Cl2CrO2 in Fmm2, #42 was studied in DFT-PBE, where its atomic volume equals 33.0 Å³/atom.